{"formula": "Ge2 In1 O7 Y1", "sg": "C2, No. 5", "case": "-2% (001) biaxial strain", "xc": "LDA", "calculated band-gap energy [eV]": 3.03}